At the DFT-HSE06 level, a neutral Br vacancy (site 1 of 2) in Cs2AsBr5 [I4mm] (32-atom cell) shows a calculated widest gap near the Fermi level of 2.278 eV, a calculated gap between filled and empty levels of 2.278 eV, a net spin moment of the cell of 1 μB and a largest spin moment on one atom of 0.557 μB.
According to r2SCAN+rVV10, a sheet of 14H-PbI2 [P3m1] (3 layers) has an ionization energy of 6.49 eV.
According to DFT-r2SCAN, a V_Sb⁰ center (site 1 of 4) in In₂AlPSb₂ [P3m1, #156] (48-atom cell, from the pure elements) has a formation energy of 2.39 eV.
According to PET-OMat-S (machine-learned potential), a Fe_Ir center in TiIrCoAl [F4̄3m, #216] (1 in 8) has a substitution energy of 1.10 eV.
According to TM, YSc₂Hf₃CN₅ [Cm, #8] (remark: doubtful: it includes the strain energy of another functional's geometry) has a formation energy of -1.81 eV/atom.
At the DFT-PBEsol level, Hg substituting for Zn in Fe3ZnAl4 [P4/mmm] (1 in 4) shows a density of states within about 0.4 eV of the Fermi level of 0.796 states/eV per atom, a net spin moment of the cell of 0.000 μB and a largest spin moment on one atom of 0.000 μB.
At the PET-MAD-S 1.6 (machine-learned potential) level, a Mo_Ta⁰ center in TiTaMo₂ [P4/mmm, #123] (32-atom cell, from the pure elements) shows a formation energy of 0.09 eV.
According to DFT-r2SCAN, Ni₅Ga₂Si(100) [I4/mmm, #139] (3.6 Å film) (remark: doubtful) has a density of states within about 0.2 eV of the Fermi level of 0.697 states/eV per atom.
At the DFT-HSE06 level, a film, in (110) orientation, of Zr₅NO₂ (about 10 Å thick (on the ordered crystal's own axes), with S for the outermost O) shows a calculated band gap of 0.00 eV.
According to DFT-r2SCAN, the (11-20) surface of NaLi4NBr2 [R-3m] (9.5 Å film) has an electron affinity of 1.79 eV.
According to rev-vdW-DF2, Sc₂TiRu₃Si₃(010) [Amm2, #38] (11.6 Å film) (remark: doubtful: it includes the strain energy of another functional's geometry) has a surface energy of 2.41 J/m2.
According to r2SCAN+rVV10, a W_Pt center (next to 3 Pt and 3 Te) in Pt₂Te₃ [C2/m, #12] (1 in 12) has a density of states within about 0.4 eV of the Fermi level of 0.322 states/eV per atom.
At the DFT-PBEsol level, the (001) face of rubidium ozonide (RbO₃) [P2₁/c, #14] (11.2 Å film) shows a mean distance to the nearest neighbour of 1.714 Å, a distance between the film's outermost nuclei of 10.23 Å and a shortest distance between two atoms of 1.315 Å.
At the DFT-PBEsol level, Ba₂SnBi₂(001) [Immm, #71] (15.3 Å film) shows a density of states within about 0.2 eV of the Fermi level of 0.600 states/eV per atom.
According to r2SCAN+rVV10, Nb₂WTiO₈(010) [Cmmm, #65] (6.9 Å film) has a density of states within about 0.2 eV of the Fermi level of 0.536 states/eV per atom.
At the DFT-HSE06 level, YSc₃GaN₅ [Imm2, #44] shows a volume of 11.7 Å³/atom.